Calculated properties

Q: What does HSE give for AgY4Mg3 [P4/mmm] (on the lattice of Mg3La4Ag)?
A: The density of states within about 0.2 eV of the Fermi energy is 0.738 states/eV per atom.

Q: What does GGA-PBEsol give for Ag2Au [Immm]?
A: The density of states within about 0.2 eV of the Fermi energy is 0.258 states/eV per atom, the average band velocity magnitude at EF is 11.90 10⁵ m/s, the arithmetic mean of the Voigt and Reuss shear moduli is 35.37 GPa, the E_VRH is 97.72 GPa, the ν (Hill average) is 0.381 and the longitudinal sound velocity vl (polycrystalline) is 3.673 km s⁻¹.

Q: What does HSE give for Ag2Ni7 [P-62m] (remark: doubtful: the cell isn't fully relaxed)?
A: The density of states within about 0.2 eV of the Fermi energy is 0.327 states/eV per atom, the spin polarization near the Fermi level is -29.82 % and the largest atomic spin magnetic moment is 1.022 Bohr magnetons.

Task: estimate the vdW-DF-cx result for Ba3SrAu2O [C2/m] (+0.5% uniaxial strain along [010]).
Answer: density of states within about 0.2 eV of the Fermi energy 0.746 states/eV per atom